## Ir2BaB2 [I4/mmm]
PBE results
atomic volume: 18 Å³/atom